First-principles data

Within r²SCAN, Nb2N3 (Fddd, No. 70) is found to have a heat of formation of -1.03 eV/atom.